Computed values

Compound & Case & Functional & Remark & Result \\
\hline
NH2* on Ru(0001) with C5H5 preadsorbed at 1.9 nm⁻² & cell cross-section 1.59 nm^2 & rev-vdW-DF2 & this method missed its lab check on clean surfaces; the clean surface's cell may differ in width & adsorption energy relative to that on the clean surface (positive = destabilized) 0.12 eV \\
GaN(0001) fully covered by OH and H2O in a 3:1 ratio, one per top Ga site & reaction OH* + aniline → NHPh* + H2O, 1.05 nm² surface unit cell, gas-phase pressure of 10 Pa & transition-state theory on HSE06-D3(BJ)//r2SCAN+rVV10 & r2SCAN+rVV10 missed its lab check on sticking probabilities; other bonds change too; the polar slab has an unscreened field; the slab has a lower form & log10 of the net turnover frequency in s⁻¹ at 150 °C, neglecting competing reactions -7.1; log10 of the net turnover frequency in s⁻¹ at 250 °C, neglecting competing reactions -6.3; log10 of the net turnover frequency in s⁻¹ at 350 °C, neglecting competing reactions -5.8; log10 of the net turnover frequency in s⁻¹ at 450 °C, neglecting competing reactions -5.5 \\
Sn in place of one Si atom in the top plane of the Si-terminated TaSi2(10-12) surface & - & r2SCAN+rVV10 on rescaled rev-vdW-DF2 geometries & the same calculation in rev-vdW-DF2 missed its lab check on pure metals & E_f(Sn_Si) with μ_Sn from solid α-Sn and μ_Si from solid Si -0.06 eV; segregation energy relative to the equivalent site 4.2 Å below the surface (negative if this site is favored) -1.80 eV \\
rutile TiO2 & gallium replacing titanium, charge 0, spin 1/2, about C1 symmetry, nucleus: Ti with 6 O at 1.91 to 2.02 Å, 4.57 Å from the atom with the most spin & DD-PBE0 on HSE06 geometries & - & isotropic part of the ⁴⁷Ti hyperfine tensor -0.24 MHz; ⁴⁷Ti anisotropic hyperfine coupling b (A∥ = a + 2b) -0.15 MHz; quadrupole coupling constant eQV_zz/h for titanium-47 -17.3 MHz; integrated spin magnetization in the atom's Voronoi volume 0.000 electrons \\
heterophase boundary joining fcc Cu(111) to P-3m1-structured Pt2Al3(11-20) & lower crystal first, 20:3 ratio of surface cells, max. strain 1.1%, 14° between close-packed directions of adjacent crystals & GGA-PBEsol & the same calculation in r2SCAN missed its lab check; an idealized interface & W_ad of the Cu/Pt2Al3 interface with Cu below 2.56 J/m^2 \\
Dy/Ta co-substituted rutile TiO2 (1 Dy and 1 Ta per 8 f.u., each replacing one Ti) & most stable of the configurations tested, unstressed, monoclinic Cm, axes as in ideal rutile with a ≤ b & DFT-LDA & not checked against measurements; its symmetry isn't settled & a-axis lattice constant 4.652 Å; b 4.652 Å; lattice parameter c 3.004 Å; cell volume divided by the number of formula units 32.50 Å^3; maximum absolute deviation of the lattice angles α, β, γ from 90° 1.6 degrees \\
rock salt Al0.67Sc0.33N with Ge on 6.25% of the cation sites and compensating vacancies on 2.08% of the cation sites & stress-free, one quasi-random Al28Sc16Ge3N48 cell & HSE06 on r2SCAN+rVV10 geometries & the same calculation in r2SCAN+rVV10 missed its lab check & total energy difference with respect to the wurtzite phase 133.7 meV per formula unit \\
Cl atom elimination from TeCl3 upon gas-phase electron capture to leave the TeCl2⁻ anion & - & ωB97M-V//ωB97X-D3(BJ) & not checked against measurements & thermodynamic threshold (T = 0 K) -1.14 eV \\